Calculated properties

We ran rev-vdW-DF2 on the HfN(100) surface step HfNCl3(a) → HfCl3(a) + N(a) (Hf/N-terminated face) (remark: the saddle has no imaginary mode on a rigid slab; the barrier may be too low, as DFT didn't follow the whole path) and found that its transition-state Hf–N bond length for the bond being broken is 2.87 Å, its net atomic Bader charges summed over the adsorbate in the transition state is -1.36 e and its zero-point energy correction to the forward activation energy is -0.03 eV.